DFT results

DFT-LDA predicts that B1 scandium phosphide (remark: without LO-TO splitting) has a highest zone-center phonon frequency of 333 cm⁻¹.